Simulation summary

## Sn2PbSi (P2_1/m), point defect Ga_Pb, 1 of 8 replaced
LDA results
density of states within about 0.4 eV of the Fermi level: 0.194 states/eV per atom

## ordered BeIr2Ga0.5Al0.5 (R-3m), point defect Ge_Al, 1 of 4 replaced
r2SCAN results
remark: doubtful: the average over energy may be far from the value at the Fermi level itself, and can even change the other way
density of states within about 0.4 eV of the Fermi level: 0.212 states/eV per atom